Q: What does DFT-PBEsol give for a (001) film of HfCrP (about 8 Å thick)?
A: The work function is 4.1 eV.